Computed values

* (101) facet of SiO2 (α-cristobalite) terminated by NH2 at an areal density of 4.9 nm⁻², band of the symmetric N-H stretch of NH2 bonded to Si (2 modes per cell) at the reacting site after the step N-H* + HfCl4 → N-HfCl3* + HCl, lateral cell size 1.6 nm²: r2SCAN+rVV10 (remark: not checked against measurements; one of several forms of this termination; the product may have lower forms) infrared intensity (per cell, field normal to the surface) 11 km/mol